Computed values

Crystal & System & Functional & Remark & Log10 of the uptake rate on Cu(111) over that on SiO2 (150 °C) & Log10 of the uptake rate on Cu(111) over that on SiO2 (250 °C) & Log10 of the uptake rate on Cu(111) over that on SiO2 (350 °C) \\
\hline
bare Cu(111) versus amorphous SiO2 with 4.1 OH per nm² & initial uptake of (cyclopentadienyl)tris(dimethylamido)hafnium after the inhibitor acetylacetone (enol) (100 Pa; a full layer wherever it stays), precursor at 10 Pa & transition-state theory on r2SCAN+rVV10 (no better than guessing on published processes) & this method missed its lab check on sticking probabilities; first steps on ideal surfaces, not a film's selectivity; one patch of a glass that a learned potential made; the slab has a lower form; this approach missed its lab check on selectivity; uptake on Cu(111) is rough & -14.2 & -12.7 & -11.7 \\